Calculated properties

When rhodium indium lead sulfide (Rh3InPbS2) (space group #166) (at the r2SCAN equilibrium geometry) is calculated with r2SCAN + SOC + Boltzmann transport with a constant mean free path (remark: not checked against measurements), the Δρ_⊥/ρ_0 (orbital, averaged over three axes, Bλ = 100 T·nm) is 1.2 %, the Δρ_⊥/ρ_0 (orbital, averaged over three axes, Bλ = 1000 T·nm) is 62 %, the longitudinal orbital magnetoresistance Δρ/ρ at Bℓ = 100 T nm, averaged over three axes is 0.24 % and the longitudinal orbital magnetoresistance Δρ/ρ at Bℓ = 1000 T nm, averaged over three axes is 4.7 %.

When Zr2Ni2In intermetallic (space group #127) (at the r2SCAN equilibrium geometry) is calculated with LAK + Boltzmann transport with a constant mean free path (remark: not checked against measurements), the Δρ_⊥/ρ_0 (orbital, averaged over three axes, Bλ = 100 T·nm) is 1.3 %, the Δρ_⊥/ρ_0 (orbital, averaged over three axes, Bλ = 1000 T·nm) is 31 %, the longitudinal orbital magnetoresistance Δρ/ρ at Bℓ = 100 T nm, averaged over three axes is 0.81 % and the longitudinal orbital magnetoresistance Δρ/ρ at Bℓ = 1000 T nm, averaged over three axes is 19 %.

When half-Heusler MgCuSn (at the r2SCAN equilibrium geometry) is calculated with HSE06 + Boltzmann transport with a constant mean free path (remark: not checked against measurements), the Δρ_⊥/ρ_0 (orbital, averaged over three axes, Bλ = 100 T·nm) is 0.80 %, the Δρ_⊥/ρ_0 (orbital, averaged over three axes, Bλ = 1000 T·nm) is 23 %, the longitudinal orbital magnetoresistance Δρ/ρ at Bℓ = 100 T nm, averaged over three axes is 0.85 % and the longitudinal orbital magnetoresistance Δρ/ρ at Bℓ = 1000 T nm, averaged over three axes is 19 %.

We ran PBEsol + Boltzmann transport with a constant mean free path on rhodium telluride (Rh3Te2) (space group #63) (structure optimized with r2SCAN, axes chosen so that b > c > a) (remark: not checked against measurements) and found that its Δρ_⊥/ρ_0 (orbital, averaged over three axes, Bλ = 100 T·nm) is 2.8 %, its Δρ_⊥/ρ_0 (orbital, averaged over three axes, Bλ = 1000 T·nm) is 50 %, its longitudinal orbital magnetoresistance Δρ/ρ at Bℓ = 100 T nm, averaged over three axes is 1.4 % and its longitudinal orbital magnetoresistance Δρ/ρ at Bℓ = 1000 T nm, averaged over three axes is 20 %.

When L12 ScPd3 (space group #221) (at the r2SCAN equilibrium geometry) is calculated with HSE06 + Boltzmann transport with a constant mean free path (remark: not checked against measurements), the Δρ_⊥/ρ_0 (orbital, averaged over three axes, Bλ = 100 T·nm) is 0.27 %, the Δρ_⊥/ρ_0 (orbital, averaged over three axes, Bλ = 1000 T·nm) is 15 %, the longitudinal orbital magnetoresistance Δρ/ρ at Bℓ = 100 T nm, averaged over three axes is 0.17 % and the longitudinal orbital magnetoresistance Δρ/ρ at Bℓ = 1000 T nm, averaged over three axes is 8.6 %.

We ran HSE06 + Boltzmann transport with a constant mean free path on lithium calcium silicide (LiCa2Si3) (space group #58) (r2SCAN-relaxed structure, c < a < b) (remark: not checked against measurements) and found that its Δρ_⊥/ρ_0 (orbital, averaged over three axes, Bλ = 100 T·nm) is 1.2 %, its Δρ_⊥/ρ_0 (orbital, averaged over three axes, Bλ = 1000 T·nm) is 65 %, its longitudinal orbital magnetoresistance Δρ/ρ at Bℓ = 100 T nm, averaged over three axes is 0.58 % and its longitudinal orbital magnetoresistance Δρ/ρ at Bℓ = 1000 T nm, averaged over three axes is 16 %.

We ran r2SCAN + Boltzmann transport with a constant mean free path on bismuth rhenium oxide (BiRe2O6) (space group #15) (structure optimized with r2SCAN, axes chosen so that a > c > b) (remark: not checked against measurements) and found that its Δρ_⊥/ρ_0 (orbital, averaged over three axes, Bλ = 100 T·nm) is 1.5 %, its Δρ_⊥/ρ_0 (orbital, averaged over three axes, Bλ = 1000 T·nm) is 47 %, its longitudinal orbital magnetoresistance Δρ/ρ at Bℓ = 100 T nm, averaged over three axes is 0.69 % and its longitudinal orbital magnetoresistance Δρ/ρ at Bℓ = 1000 T nm, averaged over three axes is 16 %.

We ran r2SCAN + Boltzmann transport with a constant mean free path on Hf3Au2Al intermetallic (space group #227) (at the r2SCAN equilibrium geometry) (remark: not checked against measurements) and found that its Δρ_⊥/ρ_0 (orbital, averaged over three axes, Bλ = 100 T·nm) is 6.6 %, its Δρ_⊥/ρ_0 (orbital, averaged over three axes, Bλ = 1000 T·nm) is 130 %, its longitudinal orbital magnetoresistance Δρ/ρ at Bℓ = 100 T nm, averaged over three axes is 3.1 % and its longitudinal orbital magnetoresistance Δρ/ρ at Bℓ = 1000 T nm, averaged over three axes is 29 %.